{"formula": "bare Ru(0001)", "case": "reaction Hf(NEtMe)4 → C12H31HfN4* + H* (by C-H scission; Hf(NEtMe)4 = tetrakis(ethylmethylamido)hafnium) at a full inhibitor layer of 3-hexyne (bound by hexyne → C6H9* + ½ H2; 3.2 per nm²), less one molecule per cell,, 1.57 nm² cell", "xc": "r2SCAN+rVV10", "remark": "not checked against measurements; a product has no bond to the surface, and might desorb", "reaction energy (from the separated reactants to the adsorbed products) [eV]": -0.25}